Simulation summary

According to r2SCAN with semicore states, an O atom (bonded to 1 In and 2 Ga at 1.85 to 2.22 Å) in amorphous mixed oxide of indium, gallium and zinc in the atomic proportions 2:3:1 (defect-free, quenched sample 8) (remark: such values missed their lab check; a learned potential made the glass) has a C_Q(¹⁷O) of 4.54 MHz. According to r2SCAN with semicore states, an O atom (bonded to 4 Ga at 1.91 to 2.07 Å) in amorphous indium gallium oxide with an atomic In:Ga ratio of 1:5 (defect-free, quenched sample 7) (remark: such values missed their lab check; a learned potential made the glass) has a C_Q(¹⁷O) of 2.98 MHz. According to LAK on r2SCAN geometries, an O atom (bonded to 3 In and 1 Zn at 2.02 to 2.43 Å) in amorphous In-Zn oxide (In:Zn = 2:1) (defect-free, quenched sample 4) (remark: such values missed their lab check; a learned potential made the glass) has a C_Q(¹⁷O) of 1.69 MHz. According to r2SCAN with semicore states, an O atom (bonded to 4 In at 2.12 to 2.27 Å) (the higher in coupling of 2 such) in amorphous mixed oxide of indium, gallium and zinc in the atomic proportions 10:1:1 (defect-free, quenched sample 7) (remark: such values missed their lab check; a learned potential made the glass) has a C_Q(¹⁷O) of -2.07 MHz. According to r²SCAN, an O atom (bonded to 2 Ga and 1 Zn; 3.15 Å from the defect) at an O vacancy holding one H (charge +1; as H on metal; the missing O was bonded to 3 Ga; nearest metals Ga at 1.7 Å, Ga at 2.3 Å, Ga at 2.5 Å, Ga at 2.9 Å and Ga at 3.3 Å) in amorphous gallium zinc oxide with an atomic Ga:Zn ratio of 5:1 (remark: such values missed their lab check; a learned potential made the glass) has a C_Q(¹⁷O) of 5.20 MHz and an electric field gradient asymmetry parameter of 0.68. At the r2SCAN with semicore states level, an O atom (bonded to 3 Ga at 1.85 to 2.09 Å) (the higher in coupling of 2 such) in amorphous mixed oxide of indium, gallium and zinc in the atomic proportions 1:4:1 (defect-free, quenched sample 8) (remark: such values missed their lab check; a learned potential made the glass) shows a C_Q(¹⁷O) of 4.38 MHz. At the r²SCAN level, an O atom (bonded to 2 In and 2 Ga; to 1 In and 2 Ga without the defect; 3.64 Å from the defect) at interstitial H (charge -1; as a hydroxyl; nearest metals Ga at 2.4 Å, In at 2.7 Å, In at 2.8 Å, Ga at 2.8 Å and In at 3.0 Å) in amorphous In-Ga oxide (In:Ga = 2:1) (remark: such values missed their lab check; a learned potential made the glass; it may ionize in a larger cell; metals trap two of the electrons, and in HSE06 such forms are almost never as stable as charge +1) shows a C_Q(¹⁷O) of 3.69 MHz and an electric field gradient asymmetry parameter of 0.48. According to LAK on r2SCAN geometries, an O atom (bonded to 1 Ga and 3 Zn; 2.59 Å from the defect) at an O vacancy holding one H (charge -1; as H on metal; the missing O was bonded to 4 Zn; nearest metals Zn at 1.6 Å, Zn at 1.7 Å, Zn at 1.7 Å, Zn at 2.2 Å and Zn at 3.5 Å) in amorphous gallium zinc oxide with an atomic Ga:Zn ratio of 1:5 (remark: such values missed their lab check; a learned potential made the glass; metals trap two of the electrons, and in HSE06 such forms are almost never as stable as charge +1) has a C_Q(¹⁷O) of -2.93 MHz.